DFT results

Q: What does ωB97M-V/SMD//B3LYP-D4 with no outer waters give for aqueous [Ge(C2H3O2)(OH)3(H2O)] (trigonal bipyramidal, singlet, ligand bound by 1 carboxyl O; ligand, in any protonation state: acetate)?
A: The Ge–O(carboxy) WBI is 0.51, the minimum germanium–hydroxide Wiberg bond index is 0.75, the max Wiberg BO for Ge–hydroxo bonds is 0.78 and the Ge–OH2 Wiberg bond index is 0.32.